First-principles data

Mg3Zn3S2Se4 (P3m1) was studied in PBEsol, where its harmonic mean of the directional hole effective masses equals 0.394 m0, its Hill shear modulus equals 20.90 GPa, its E_VRH equals 56.12 GPa, its C11 equals 90.58 GPa and its C12 equals 47.55 GPa. C2H7N3O2 (P-1) (at 1 GPa) was studied in LDA (remark: doubtful), where its harmonic mean of the directional hole effective masses equals 3.051 m0. Within optB88-vdW, In2Si2O7 (P21/m) (remark: doubtful) is found to have a harmonic mean of the directional hole effective masses of 3.785 m0. Within r²SCAN, Al6AsP5 (Cm, No. 8) ([001] axis strained uniaxially by +2%) is found to have a harmonic mean of the directional hole effective masses of 0.352 m0, an energy difference ΔE with respect to the unstrained lattice of 3.415 meV atom⁻¹ and a uniaxial stress σ (positive in tension) of 2.661 GPa. RbMg4Sb3 (P4/mmm, No. 123) ([001] axis strained uniaxially by -1%) was studied in mTASK, where its harmonic mean of the directional hole effective masses equals 0.584 m0. Within r²SCAN, Fr3CsBrCl3 (Amm2) (remark: doubtful) is found to have a harmonic mean of the directional hole effective masses of 1.894 m0. C12H36Cl12O6S6Tc3 (P-1, No. 2) was studied in r2SCAN+rVV10 (remark: doubtful), where its harmonic mean of the directional hole effective masses equals 5.344 m0. Li2ZnSiSe2Te2 (C2, No. 5) was studied in PBEsol, where its harmonic mean of the directional hole effective masses equals 0.952 m0, its Hill shear modulus equals 13.74 GPa, its E_VRH equals 36.58 GPa, its Poisson's ratio (Hill) equals 0.331 and its polycrystalline longitudinal sound velocity equals 3.546 km s⁻¹. Within r²SCAN, ilmenite-type ZnTiO3 (R-3) (+3% biaxial strain in the (0001) plane) (remark: doubtful) is found to have a harmonic mean of the directional hole effective masses of 1.721 m0. Cs2PbHgCl6 (Fm-3m) (-3.6% uniaxial strain along [111]) was studied in TASK, where its harmonic mean of the directional hole effective masses equals 0.497 m0. In3Al3P2As4 (P3m1, No. 156) ((0001) in-plane biaxial strain of +0.75%) was studied in PBEsol, where its harmonic mean of the directional hole effective masses equals 0.138 m0, its energy difference ΔE with respect to the unstrained lattice equals 1.158 meV atom⁻¹ and its half-trace of the in-plane stress tensor (compression negative) equals 1.018 GPa. Within PBEsol, Ba3GeS4 (P4/mmm, No. 123) is found to have a harmonic mean of the directional hole effective masses of 0.360 m0 and a median optical transition energy E_med of 3.835 eV. Ag2GaAsSe4 (I-4, No. 82) was studied in SCAN+rVV10, where its harmonic mean of the directional hole effective masses equals 0.628 m0 and its median optical transition energy E_med equals 3.196 eV. Within r²SCAN, Ag3InP2O8 (C2/m, No. 12) ((001) in-plane biaxial strain of +3%) is found to have a harmonic mean of the directional hole effective masses of 2.561 m0, an energy difference ΔE with respect to the unstrained lattice of 6.212 meV atom⁻¹ and a half-trace of the in-plane stress tensor (compression negative) of 2.893 GPa. Ca3OTe2 (P-3m1, No. 164) was studied in rSCAN, where its harmonic mean of the directional hole effective masses equals 0.374 m0. wurtzite GaP (at a pressure of 4 GPa) was studied in r²SCAN, where its harmonic mean of the directional hole effective masses equals 0.299 m0. As measured, GaP (F-43m) at ambient pressure has a hole mass of 0.5 m_e (mean value). Within HISS, C6H6N4O2 (P-1) (+2% biaxial strain in the (100) plane, other dimensions held) (remark: doubtful) is found to have a harmonic mean of the directional hole effective masses of 5.302 m0. In2SnCl4 (C2/m, No. 12) was studied in PBEsol (remark: doubtful), where its harmonic mean of the directional hole effective masses equals 1.185 m0. S (Cmcm, No. 63) (at a pressure of 1.5 GPa) was studied in vdW-DF2 (remark: doubtful), where its harmonic mean of the directional hole effective masses equals 0.661 m0. Within r²SCAN, PbMgS2 (Pmmn, No. 59) is found to have a harmonic mean of the directional hole effective masses of 0.459 m0. Within r²SCAN, Cd2Zn4SSe5 (Cm, No. 8) is found to have a harmonic mean of the directional hole effective masses of 0.308 m0. Within LDA, HgI (I4/mmm, No. 139) (at a pressure of 0.5 GPa) is found to have a harmonic mean of the directional hole effective masses of 0.458 m0. Within r²SCAN, Sr2MgH6 (P-3m1, No. 164) ([11-20] axis strained uniaxially by +2%) is found to have a harmonic mean of the directional hole effective masses of 0.544 m0, an energy difference ΔE with respect to the unstrained lattice of 1.190 meV atom⁻¹ and a uniaxial stress σ (positive in tension) of 1.724 GPa. Na2ScBiSe2S2 (P2/m, No. 10) was studied in PBEsol, where its harmonic mean of the directional hole effective masses equals 0.398 m0.